At the transition-state theory on rev-vdW-DF2//r2SCAN+rVV10 level, the reaction O-H* + RuCpEt(CO)2 → O-RuEt(CO)2* + CpH (RuCpEt(CO)2 = dicarbonyl(cyclopentadienyl)(ethyl)ruthenium) at a full inhibitor layer of (dimethylamino)trimethylsilane (bound by SiMe3(NMe2) + H* → SiC3H9* + C2H7N; 2.8 per nm²), less one molecule per cell, on amorphous SiO₂ with 4.1×10¹⁴ OH/cm² (lateral cell area 1.45 nm², under 10 Pa of gas) (remark: not checked against measurements; one patch of a glass that a learned potential made; the slab has a lower form; with estimated vibrations) shows a Arrhenius activation energy of the reaction from the adsorbed state (250 °C) of 1.76 eV, a log10 of the rate constant of the reaction from the adsorbed state in s⁻¹ (250 °C) of -4.4, a log10 of the reverse rate constant in s⁻¹ (250 °C) of 9.6, a Arrhenius activation energy of desorption of the gaseous product (250 °C) of 0.73 eV, a log10 of the rate constant of desorption of the gaseous product in s⁻¹ (250 °C) of 9.5 and a log10 of the reaction probability per collision (250 °C) of -17.3.

At the transition-state theory on HSE06-D3(BJ)//r2SCAN+rVV10 level, the reaction MoF6 → MoF5* + F* at a full inhibitor layer of acetic acid (bound by AcOH + NH2* → C2H3O2* + NH3; 4.3 per nm²), less one molecule per cell, on amorphous Si₃N₄, surface groups: 4.3 NH₂/nm² + 4.3 NH/nm² (lateral cell area 1.16 nm², under 10 Pa of gas) (remark: not checked against measurements; its edge-sharing tetrahedra may be unusually reactive; one patch of a glass that a learned potential made; the slab has a lower form; with estimated vibrations) shows a Arrhenius activation energy of the reaction from the adsorbed state (400 °C) of 0.60 eV, a log10 of the rate constant of the reaction from the adsorbed state in s⁻¹ (400 °C) of 8.2, a log10 of the reverse rate constant in s⁻¹ (400 °C) of 5.3 and a log10 of the forward rate per site in s⁻¹, ignoring the reverse reaction (400 °C) of 0.1.

At the transition-state theory on optB88-vdW//r2SCAN+rVV10 level, the reaction HfCpCl3 → Hf(C5H5)Cl2* + Cl* (HfCpCl3 = trichloro(cyclopentadienyl)hafnium) at a full inhibitor layer of (dimethylamino)trimethylsilane (bound by SiMe3(NMe2) → SiC5H14N* + ½ H2; 1.9 per nm²) on bare Ru(0001) (1.57 nm² cell, gas at 10 Pa) (remark: not checked against measurements; from a constrained structure, not a true saddle; the inhibitors move aside, over an unknown barrier; the top may be a constrained point on the way into the layer; with estimated vibrations) shows a Arrhenius activation energy of the reaction from the adsorbed state (250 °C) of 0.40 eV, a log10 of the rate constant of the reaction from the adsorbed state in s⁻¹ (250 °C) of 8.2, a log10 of the reverse rate constant in s⁻¹ (250 °C) of 4.1 and a log10 of the forward rate per site in s⁻¹, ignoring the reverse reaction (250 °C) of -0.4.

At the transition-state theory on optB88-vdW//r2SCAN+rVV10 level, the reaction C4H4N* + H2O → pyrrole + OH* at a full inhibitor layer of pyrrole (bound by pyrrole → C4H4N* + ½ H2; 4.0 per nm²) on bare Cu(111) (1.48 nm² cell, gas at 10 Pa) (remark: r2SCAN+rVV10 missed its lab check on layers' densities and losses; includes a rearrangement of the surface) shows a Arrhenius activation energy of the reaction from the adsorbed state (250 °C) of 0.13 eV and a log10 of the rate constant of the reaction from the adsorbed state in s⁻¹ (250 °C) of 11.9.